{"compound": "ZnAs2F12", "space_group": "P-1", "system": "at 6 GPa", "method": "PET-MAD-S 1.6+D3(BJ) (machine-learned potential)", "mean atomic volume [Å³/atom]": 10}
{"compound": "Fe7Co intermetallic", "space_group": "Pmmm", "method": "HSE06", "net magnetic moment μ [μB per atom]": 2.7}
{"compound": "Sr2RhPt3Si4 (strontium rhodium platinum silicide)", "space_group": "P-4m2", "method": "AM05", "density of states within about 0.2 eV of the Fermi energy [states/eV per atom]": 0.456}
{"compound": "SrCaMgPAs", "space_group": "Cmc21", "system": "+1.2% biaxial strain in the (100) plane", "method": "r2SCAN", "total energy per atom referenced to zero strain [meV/atom]": 1.902, "mean in-plane stress σ_∥ (positive = tensile) [GPa]": 1.033}
{"compound": "La2AlSi (lanthanum aluminum silicide)", "space_group": "Amm2", "system": "-4.5% biaxial strain in the (010) plane", "method": "PET-OMat-S (machine-learned potential)", "mean atomic volume [Å³/atom]": 26}
{"compound": "ZnIn2SnP4 (zinc indium tin phosphide)", "space_group": "Fmm2", "method": "WC", "calculated band gap [eV]": 0.6}
{"compound": "Ag2Ni intermetallic", "space_group": "P-3m1", "method": "HSE06", "remark": "doubtful: it includes the strain energy of another functional's geometry", "ΔH_f [eV/atom]": 0.3}
{"compound": "CaMn3SiGe3O12", "space_group": "R-3", "method": "PBEsol", "remark": "not the ground state", "min. optical phonon freq. at Γ (imag. as negative) [1/cm]": -86.91}
{"compound": "Zr3N", "space_group": "P6322", "system": "on the lattice of Zr3O", "method": "MN12-SX", "calculated band gap [eV]": 0.0}
{"compound": "CsCaSbCl6", "space_group": "P312", "method": "PBEsol", "stiffness matrix element C33 [GPa]": 12.55, "stiffness matrix element C44 [GPa]": 6.03, "median optical transition energy [eV]": 7.128, "ν_VRH": 0.352, "longitudinal sound velocity v_l (polycrystalline) [km s⁻¹]": 2.702, "transverse elastic wave velocity in the polycrystal [km s⁻¹]": 1.289}
{"compound": "Hf2ZrVSe8 (hafnium zirconium vanadium selenide)", "space_group": "C2/m", "method": "rev-vdW-DF2", "ΔH_f [eV/atom]": -1.1}
{"compound": "LaCe2In2 intermetallic", "space_group": "Imm2", "method": "PBEsol", "maximum distance from La to its first-shell neighbors [angstrom]": 3.846}